DFT results

| Formula | System | Method | Remark | Result |
|---|---|---|---|---|
| the aqueous cleavage of the Si-O bond of Si(OSiH3)(OH)2-OSiH3 (a cluster model of SiO2) by water (helped by H3PO4) | 3 further explicit waters, etchant at 1 mol/L, associative path | r2SCAN-D4/SMD//B3LYP-D4 | this method missed its lab check; the change with temperature is unreliable | log10 of the Eyring rate per bond in s⁻¹ (80 °C, 1 mol/L of etchant) 0.2; log10 of the Eyring rate per bond in s⁻¹ (160 °C, 1 mol/L of etchant) 0.2 |
| non-crystalline In–Ga–Zn oxide with [In]:[Ga]:[Zn] = 4:1:1 | O atom (neighbours In at 2.17 Å (which has 6 O), In at 2.20 Å (6 O), In at 2.35 Å (6 O), In at 2.36 Å (5 O); 3.47 Å from the defect) at an O vacancy holding one H (charge -1; as H on metal; the missing O was bonded to 4 In; nearest metals In at 1.8 Å, In at 2.0 Å, In at 2.6 Å, In at 2.8 Å and In at 3.4 Å) | HSE06 ΔSCF on r2SCAN geometries | not checked against measurements; a learned potential made the glass; it may ionize in a larger cell; metals trap two of the electrons, and in HSE06 such forms are almost never as stable as charge +1; without the cell's charged background, about 0.2 eV higher per unit of positive charge | core-level O 1s binding-energy shift (relative to its element's mean in the defect-free film) -0.38 eV |